First-principles data

[r2SCAN+rVV10] unsupported w-GaN(11-20) film (P6_3mc, 5 cation layers), pristine surface (remark: not checked against measurements): diagonal component of the surface stress tensor along the 5.19 Å cell edge (tension positive) = -0.74 N/m, transverse surface stress (90° to the 5.19 Å cell axis, tensile > 0) = -0.63 N/m, magnitude of the shear component of the surface stress along the 5.19 Å axis = 0.00 N/m